Crystal & Space group & Theory & Long-wavelength refractive index & High-frequency relative permittivity & Optical constant n at 589 nm & Δn(λ → ∞) & Optical anisotropy Δn (589 nm) & Abbe number V_d \\
\hline
Ba3SiSe5 & Pnma & r²SCAN+rVV10 shifted to the HSE06 gap & 2.35 & 5.52 & 2.48 & 0.034 & 0.047 & 14 \\